Computed values

compound	space group	theory	shear modulus (Hill average) [GPa]	Young's modulus (Hill average) [GPa]	Poisson's ratio (Hill average)	longitudinal speed of sound in a polycrystal [km/s]	transverse speed of sound in a polycrystal [km/s]	elastic Debye temperature [K]
Pb4SSe2Te	P2/m	PET-OMAD-S (machine-learned potential)	22.44	58.17	0.296	3.078	1.656	179.0